Simulation summary

Within dielectric-dependent range-separated hybrid r2SCAN, H_S defect in a free-standing 2H-MoS2 monolayer is found to have a ground-state charge for electron chemical potential at midgap of 0.00 e, an upper limit of the stable charge-state range of 1 e and a lowest thermodynamically stable charge state of -1 e.

Cr_S defect in a free-standing 2H-WS2 monolayer was studied in HSE06, where its ground-state charge for electron chemical potential at midgap equals 0.00 e, its upper limit of the stable charge-state range equals 1 e and its lowest thermodynamically stable charge state equals -1 e.

C replacing one Se atom in an isolated Janus MoSSe monolayer of 2H type was studied in rev-vdW-DF2, where its ground-state charge for electron chemical potential at midgap equals 0.00 e.

Within r2SCAN+rVV10, Ti adatom on a freestanding 2H-MoTe2 monolayer is found to have a ground-state charge for electron chemical potential at midgap of 1 e.

complex of N_Se and an adjacent in-plane V_Se in a free-standing 2H-phase MoSe2 monolayer was studied in rev-vdW-DF2, where its ground-state charge for electron chemical potential at midgap equals -1 e.

Within r2SCAN+rVV10, S-substitutional N in freestanding ML 1T-SnS2 (remark: a further charge may be stable) is found to have a ground-state charge for electron chemical potential at midgap of 0.00 e.

a single Au adatom on a suspended Sb monolayer with the buckled hexagonal structure was studied in HSE06, where its ground-state charge for electron chemical potential at midgap equals 0.00 e, its upper limit of the stable charge-state range equals 1 e and its lowest thermodynamically stable charge state equals -1 e.

Within HSE06, Hf-substitutional Co in freestanding ML 1T-HfS2 is found to have a ground-state charge for electron chemical potential at midgap of -1 e, an upper limit of the stable charge-state range of 1 e and a lowest thermodynamically stable charge state of -2 e.

Within dielectric-dependent range-separated hybrid r2SCAN, freestanding InSe monolayer with one Se vacancy is found to have a ground-state charge for electron chemical potential at midgap of 0.00 e, an upper limit of the stable charge-state range of 2 e and a lowest thermodynamically stable charge state of -1 e.

Nb on W's site in free-standing monolayer WSe2 (2H) under 2% biaxial tension was studied in rev-vdW-DF2, where its ground-state charge for electron chemical potential at midgap equals -1 e.

Within HSE06, Se-substitutional S in freestanding ML 1T-ZrSe2 is found to have a ground-state charge for electron chemical potential at midgap of 0.00 e and a unique stable charge state of 0.00 e.

Within r2SCAN+rVV10, free-standing puckered GeS ML with Sn at one Ge site is found to have a ground-state charge for electron chemical potential at midgap of 0.00 e.

titanium adatom on free-standing single-layer 1T-PtS2 was studied in dielectric-dependent range-separated hybrid r2SCAN, where its ground-state charge for electron chemical potential at midgap equals 0.00 e, its upper limit of the stable charge-state range equals 2 e and its lowest thermodynamically stable charge state equals -1 e.

O on an outer site of N in free-standing monolayer MoSi2N4 was studied in HSE06, where its ground-state charge for electron chemical potential at midgap equals 1 e, its upper limit of the stable charge-state range equals 1 e and its lowest thermodynamically stable charge state equals 0.00 e.

Within rev-vdW-DF2, Au adatom on a freestanding 2H-WTe2 monolayer (remark: a further charge may be stable) is found to have a ground-state charge for electron chemical potential at midgap of 0.00 e.

Within HSE06, selenium adatom on free-standing single-layer 1T-PtSe2 is found to have a ground-state charge for electron chemical potential at midgap of 0.00 e and a unique stable charge state of 0.00 e.

CH on P's site in free-standing monolayer phosphorene was studied in dielectric-dependent range-separated hybrid r2SCAN, where its ground-state charge for electron chemical potential at midgap equals 0.00 e and its unique stable charge state equals 0.00 e.

Within r2SCAN+rVV10, Ge substituting for Ga in free-standing monolayer GaSe is found to have a ground-state charge for electron chemical potential at midgap of 1 e.

free-standing puckered SnS ML with In at one Sn site was studied in rev-vdW-DF2, where its ground-state charge for electron chemical potential at midgap equals -1 e.

fluorine adatom on free-standing monolayer hexagonal BN was studied in r2SCAN+rVV10, where its ground-state charge for electron chemical potential at midgap equals -1 e.

N on Se's site in free-standing monolayer WSSe (Janus 2H) was studied in r2SCAN+rVV10, where its ground-state charge for electron chemical potential at midgap equals -1 e.

Within HSE06, an intralayer Ga interstitial in free-standing monolayer GaS is found to have a ground-state charge for electron chemical potential at midgap of 1 e, an upper limit of the stable charge-state range of 1 e and a lowest thermodynamically stable charge state of -1 e.